When Fe$_{5}$CoGa$_{2}$ in #55 is calculated with r2SCAN, the bulk modulus is 166 GPa.
When Cu$_{3}$Cr$_{4}$Te$_{8}$ in #44 is calculated with r2SCAN, the bulk modulus is 62 GPa.